Calculated properties

detailed balance with unit sticking on optB88-vdW//rev-vdW-DF2 predicts that BH2F on the (110) surface of molybdenum (remark: the same calculation in rev-vdW-DF2 missed its lab check on binding energies) has a log10 of the desorption rate constant in s⁻¹ (200 °C) of -3.5, a log10 of the desorption rate constant in s⁻¹ (300 °C) of 0.1 and a log10 of the desorption rate constant in s⁻¹ (400 °C) of 2.5.

detailed balance with unit sticking on rev-vdW-DF2 predicts that Ru(CO)4 on the (0001) surface of ruthenium (remark: this method missed its lab check on binding energies; some starts fell apart, so it may be short-lived) has a log10 of the desorption rate constant in s⁻¹ (200 °C) of -25.0, a log10 of the desorption rate constant in s⁻¹ (300 °C) of -17.3 and a log10 of the desorption rate constant in s⁻¹ (400 °C) of -11.9.